Q: What does r²SCAN give for the Ta(Zr) defect in cubic ZrBaO3 [Pm-3m] (doped with 25% tantalum)?
A: The a-axis lattice constant is 4.180 Å, the mean distance between the dopant and its 6 nearest neighbours is 2.026 Å and the relative change in volume per atom is -1.873 %.

Q: What does GGA-PBE give for In substituting for Au (site 3 of 3) in Au3Zn [Cmce] (8.33% In)?
A: The a-axis lattice constant is 17.37 Å, the lattice constant b is 5.643 Å, the c lattice constant is 5.711 Å, the mean distance between the dopant and its 12 nearest neighbours is 2.939 Å and the relative change in volume per atom is 2.160 %.